DFT results

1. Pb2MgIrO6 (C2/m): DFT-HSE06 average volume per atom 12.5 Å^3/atom
2. magnesium selenide (P$\bar{4}$3m, no. 215): r²SCAN+rVV10 average volume per atom 28.4 Å^3/atom